| crystal | symmetry | method | result |
|---|---|---|---|
| Co<sub>4</sub>PtNi | P6/mmm | EAM (force field) | elastic stiffness c44 30.25 GPa; Poisson's ratio (Hill) 0.365; polycrystalline longitudinal sound velocity 4.954 km s⁻¹; polycrystalline transverse sound velocity 2.287 km s⁻¹; θ<sub>D</sub> from elastic constants 340.1 K |
| Mo<sub>3</sub>InS<sub>3</sub> | P6<sub>3</sub>/m | PET-MAD-S 1.6 (machine-learned potential) | elastic stiffness c44 8.85 GPa; Poisson's ratio (Hill) 0.335; polycrystalline longitudinal sound velocity 3.315 km s⁻¹; polycrystalline transverse sound velocity 1.650 km s⁻¹; θ<sub>D</sub> from elastic constants 198.3 K |
| Pb<sub>4</sub>CdS<sub>5</sub> | I4 | PET-OMat-S (machine-learned potential) | elastic stiffness c44 14.99 GPa; Poisson's ratio (Hill) 0.307; polycrystalline longitudinal sound velocity 3.233 km s⁻¹; polycrystalline transverse sound velocity 1.707 km s⁻¹; θ<sub>D</sub> from elastic constants 191.7 K |
| NaLi2MoO3F3 | R3 | PBEsol | elastic stiffness c44 27.66 GPa; ω<sub>max</sub>(Γ) of the simulation cell 906.5 cm⁻¹; ΔH<sub>mix</sub> relative to Na<sub>3</sub>MoO<sub>3</sub>F<sub>3</sub> (R3) and Li<sub>3</sub>MoO<sub>3</sub>F<sub>3</sub> (R3) 0.258 meV atom⁻¹; Poisson's ratio (Hill) 0.263; polycrystalline longitudinal sound velocity 5.172 km s⁻¹; polycrystalline transverse sound velocity 2.933 km s⁻¹ |
| Rb<sub>5</sub>AgAs<sub>2</sub> | R-3m | PET-OMat-S (machine-learned potential) | elastic stiffness c44 3.98 GPa; Poisson's ratio (Hill) 0.311; polycrystalline longitudinal sound velocity 2.443 km s⁻¹; polycrystalline transverse sound velocity 1.278 km s⁻¹; θ<sub>D</sub> from elastic constants 126.6 K |
| FePtNi<sub>5</sub> | R3m | MACE-MPA-0 (machine-learned potential) | elastic stiffness c44 74.27 GPa; Poisson's ratio (Hill) 0.316 |
| Cs<sub>2</sub>CuMnI<sub>6</sub> | I4/mmm | PBEsol | elastic stiffness c44 6.85 GPa; ω<sub>max</sub>(Γ) of the simulation cell 222.6 cm⁻¹; maximum atom-resolved spin moment 3.918 μB; Poisson's ratio (Hill) 0.251; polycrystalline longitudinal sound velocity 2.134 km s⁻¹; polycrystalline transverse sound velocity 1.231 km s⁻¹ |
| MgCu<sub>3</sub>Zn<sub>2</sub> | P6<sub>3</sub>/mmc | PET-OMat-S (machine-learned potential) | elastic stiffness c44 29.34 GPa; Poisson's ratio (Hill) 0.322; polycrystalline longitudinal sound velocity 4.456 km s⁻¹; polycrystalline transverse sound velocity 2.284 km s⁻¹; θ<sub>D</sub> from elastic constants 315.6 K |
| In<sub>5</sub>Ga<sub>3</sub>Se<sub>5</sub>S<sub>3</sub> | P3m1 | PET-OMat-S+D3(BJ) (machine-learned potential) | elastic stiffness c44 8.12 GPa; Poisson's ratio (Hill) 0.273 |
| D022 MoNi<sub>3</sub> | - | MACE-MPA-0 (machine-learned potential) | elastic stiffness c44 136.7 GPa; Poisson's ratio (Hill) 0.319; polycrystalline longitudinal sound velocity 6.470 km s⁻¹; polycrystalline transverse sound velocity 3.335 km s⁻¹; θ<sub>D</sub> from elastic constants 485.4 K |
| YFe6Si6 | P6/mmm | PET-OMat-S (machine-learned potential) | elastic stiffness c44 93.90 GPa; Poisson's ratio (Hill) 0.275; polycrystalline longitudinal sound velocity 6.897 km s⁻¹; polycrystalline transverse sound velocity 3.842 km s⁻¹; θ<sub>D</sub> from elastic constants 546.3 K |
| Ni3Ge2 | R-3m | SevenNet-l3i5 (machine-learned potential) | elastic stiffness c44 49.45 GPa; Poisson's ratio (Hill) 0.335; polycrystalline longitudinal sound velocity 5.108 km s⁻¹; polycrystalline transverse sound velocity 2.543 km s⁻¹; θ<sub>D</sub> from elastic constants 359.5 K |
| Ru<sub>3</sub>Ir<sub>2</sub>Co | P-3m1 | SevenNet-l3i5 (machine-learned potential) | elastic stiffness c44 72.81 GPa; Poisson's ratio (Hill) 0.328 |
| MgV<sub>2</sub>Ir<sub>3</sub> | P4/mmm | SevenNet-0 (machine-learned potential) | elastic stiffness c44 77.26 GPa; Poisson's ratio (Hill) 0.388; polycrystalline longitudinal sound velocity 4.864 km s⁻¹; polycrystalline transverse sound velocity 2.079 km s⁻¹; θ<sub>D</sub> from elastic constants 286.5 K |
| Y5Sc3P8 | R-3m | PBEsol | elastic stiffness c44 79.12 GPa; Poisson's ratio (Hill) 0.233; polycrystalline longitudinal sound velocity 6.531 km s⁻¹; polycrystalline transverse sound velocity 3.852 km s⁻¹; θ<sub>D</sub> from elastic constants 464.0 K |
| Ca5Ga | P4/mmm | MACE-MPA-0 (machine-learned potential) | elastic stiffness c44 17.73 GPa; Poisson's ratio (Hill) 0.229; polycrystalline longitudinal sound velocity 4.271 km s⁻¹; polycrystalline transverse sound velocity 2.531 km s⁻¹; θ<sub>D</sub> from elastic constants 252.6 K |